At the DFT-HSE06 level, rhombohedral Nb3Ru4Al in R-3m, rhombohedral shows a volume of 15 Å³/atom.

At the EAM (force field) level, cubic MgTiFe4 in F-43m, cubic (+1% uniaxial strain parallel to [111]) shows an energy relative to the unstrained cell of 0.897 meV/atom and a uniaxial stress, positive in tension of 2.034 GPa.